Calculated properties

- Eu2AsI (R-3m): r²SCAN+rVV10 Eu spin moment magnitude (with SOC) 6.80 μB, total spin magnetization with SOC 13.96 μB per formula unit
- CuGe₃Ir₄Y₂ (P4̄m2): DFT (r2SCAN) ωp 3.53 eV, r.m.s. Fermi speed 4.00 ×10⁵ m/s, ρ0 × λ 17.3 ×10⁻¹⁶ Ω m², minimum plasma energy ħω_p 2.47 eV, maximum plasma frequency 3.95 eV, ρλ product along the best axis 14.1 ×10⁻¹⁶ Ω m²
- Sr4CaFe2O6S2 (P-4m2): DFT (r2SCAN) Fe 3d electron count per atom (filled states) 5.9, occupied Fe 3d band centre relative to the VBM -3.92 eV, O 2p electron count per atom (filled states) 5.3, occupied O 2p band centre relative to the VBM -2.78 eV, S 3p electron count per atom (filled states) 5.4, occupied S 3p band centre relative to the VBM -1.64 eV
- LaMg₅Ni (Cmcm): DFT (r2SCAN) E_f -0.13 eV per atom
- MnAl2 (Cmmm): DFT (r2SCAN) E_f -0.25 eV per atom
- K₄Pu₃S₈Th (R3̄m): r²SCAN+rVV10 magnetic moment per atom 1.00 μB per atom
- VNi12Ge3 (P4/mmm): DFT (r2SCAN) width of the hyperbolic frequency range 0.00 eV, interband ε2 averaged over 800–2500 nm 60
- Na2Sr3US6 (C2/m): r²SCAN+rVV10 energy separation to the next valence band of the same spin 0.04 eV